Q: What does DFT (PBEsol) give for GaAgZr4 [I422]?
A: The electronic density of states near the Fermi level (within about 0.4 eV) is 1.131 states/eV per atom.

Task: estimate the HSE06 hybrid DFT result for SrEuAu2P2 [Imm2].
Answer: electronic density of states near the Fermi level (within about 0.4 eV) 0.108 states/eV per atom, spin polarization near E_F 45.47 % and highest spin magnetic moment among all atomic sites 6.957 μ_B